{"formula": "K₂LiCuPbO₄", "sg": "Cm", "xc": "r²SCAN", "average nearest-neighbor distance at the 4-coordinate Cu site [angstrom]": 2.039}
{"formula": "CuTaF₆", "sg": "C2/m", "xc": "r2SCAN+rVV10", "average nearest-neighbor distance at the 4-coordinate Cu site [angstrom]": 2.099}